Simulation summary

| Compound | Symmetry | Case | Theory | Occupied surface-state level above the bulk VBM [eV] | Offset of the empty surface band minimum below the bulk CBM [eV] | Azimuthally averaged tensile surface stress [N/m] |
|---|---|---|---|---|---|---|
| BaPb<sub>2</sub>(CO<sub>3</sub>)<sub>2</sub>F<sub>2</sub> | R-3m, rhombohedral | (10-11) slab, top layer Pb, then O (out of 3 O), F, C, 2 O (out of 3 O) and Ba | r²SCAN+rVV10 | 0.16 | 0.48 | 0.6 |